ordered Zr0.5Ti0.5O [P-6] / r2SCAN / calculated energy band gap 0.0 eV
tainiolite-1M (K0.5Li0.5MgSi2O5F) / r2SCAN+rVV10 / bulk elastic modulus 77 GPa
Ag2RhHfO5 [P21] / r2SCAN / ρ 8.29 g/cm3 / signed distance to the hull of all other phases (positive above) 111 meV/atom / cohesive energy Ec 5.05 eV atom⁻¹ / density of states at the Fermi energy 0.08 per eV per atom
Fe3Bi [P63/mmc] / r2SCAN with spin-orbit coupling, self-consistent / self-consistent r2SCAN magnetocrystalline anisotropy constant K 1.41 MJ/m³ / MAE per magnetic atom (r2SCAN, self-consistent) 0.186 meV
BiMnLi3Te [R-3m] / HSE06 / calculated energy band gap 1.4 eV
PbKP [R3m], nonmagnetic calculation / r2SCAN+rVV10 / average volume per atom 31 Å^3/atom
Sn5Cr3Y2 [Imma] / r2SCAN / ρ 6.82 g/cm3 / signed distance to the hull of all other phases (positive above) 37 meV/atom / cohesive energy Ec 3.85 eV atom⁻¹ / density of states at the Fermi energy 0.28 per eV per atom
RuBiO5 [P-1] / r2SCAN+rVV10 / enthalpy of formation -1.0 eV atom⁻¹
Ni3GaAs3 [P21/m] / r2SCAN+rVV10 / net magnetic moment μ 0.0 μB/atom
CrSbO4 [Pna21] / r2SCAN+U / ρ 6.18 g/cm3 / signed distance to the hull of all other phases (positive above) 32 meV/atom
IrNi2Cr [I4/mmm] / r2SCAN / average volume per atom 12 Å^3/atom
zincblende LiCl / r2SCAN+rVV10 / shear elastic modulus 9 GPa / E 24 GPa; vs lab value: LiCl (Fm-3m): shear modulus = 19.3 GPa; LiCl (NaCl structure, Fm-3m): Young's modulus = 47.97 GPa (polycrystal, 298 K, Voigt-Reuss-Hill average of single-crystal constants, from single-crystal elastic constants)
BeAlVSiO8P [P3] / r2SCAN+U / net magnetic moment μ 0.0 μB/atom
AlIr2Mn3 [Fd-3m] / r2SCAN / enthalpy of formation -0.5 eV atom⁻¹
Ga2MgGeN4 [R3m] / r2SCAN / net magnetic moment μ 0.0 μB/atom
IrTiInO5 [Pmc2_1] / r2SCAN+U / average volume per atom 11 Å^3/atom